DFT results

trigonal ordered Mg0.5Cd0.5Se (P3m1), P atom occupying a Se lattice site (next to 1 Cd and 3 Mg), doped with 25% phosphorus; TASK (remark: doubtful: the moment doesn't fit the electron count, so bands are partly filled on this k-mesh); net spin magnetic moment per cell 0.682 μB; largest local magnetic moment (spin contribution) 0.273 μB